DFT results

Q: What does DFT (r2SCAN) give for a (111) slab of triclinic ReTiCa2O6 (space group #2) (remark: perhaps lowered by a distortion)?
A: The surface energy is 1.18 J/m2.

Task: estimate the DFT (r2SCAN) result for a (101) slab of chalcopyrite CdSiAs2.
Answer: surface energy 0.77 J/m2

Task: estimate the DFT (r2SCAN) result for a (001) slab of monoclinic RuHfCa2O6 (space group #9) (remark: may be polar).
Answer: surface energy 1.39 J/m2

Task: estimate the r2SCAN+rVV10 result for a (21-30) slab of hexagonal Fe3MnTaGe (space group #186).
Answer: surface energy 2.63 J/m2

Q: What does DFT (r2SCAN) give for the (0001) surface of CaAlIO6 (space group P312) (remark: may be polar)?
A: The surface energy is 2.42 J/m2.

Q: What does DFT (PBEsol) give for the (110) surface of La9Co2Bi9 (space group I4/mmm)?
A: The surface energy is 0.51 J/m2.

Q: What does DFT (r2SCAN) give for a (11-22) slab of hexagonal AgNaF2 (space group #194)?
A: The surface energy is 0.55 J/m2.

Task: estimate the DFT (r2SCAN) result for a (11-1) slab of monoclinic ZnMnCaP2 (space group #10).
Answer: surface energy 0.66 J/m2

Task: estimate the DFT (r2SCAN) result for a (321) slab of cubic Zr4Sb3 (space group #220).
Answer: surface energy 1.32 J/m2

Task: estimate the r2SCAN+rVV10 result for a (130) slab of orthorhombic CdNdCsTe3 (space group #63).
Answer: surface energy 0.37 J/m2

Q: What does DFT (r2SCAN) give for a (110) slab of tetragonal CdCaO2 (space group #123)?
A: The surface energy is 0.76 J/m2.

Task: estimate the DFT (r2SCAN) result for a (110) slab of tetragonal CoCrErSi2 (space group #129).
Answer: surface energy 1.85 J/m2

Q: What does DFT (r2SCAN) give for the (111) surface of FeCo4SiB2 (space group I4/mcm)?
A: The surface energy is 2.33 J/m2.

Task: estimate the DFT (r2SCAN) result for the (111) surface of Be2O(NO3)2 (space group Pa-3).
Answer: surface energy 0.19 J/m2

Q: What does r2SCAN+rVV10 give for a (110) slab of tetragonal Ga2In3Cu3P2S6 (space group #121)?
A: The surface energy is 0.74 J/m2.

Task: estimate the DFT (r2SCAN) result for the (311) surface of PtGeF6 (space group Fm-3m) (remark: perhaps lowered by a distortion).
Answer: surface energy 0.19 J/m2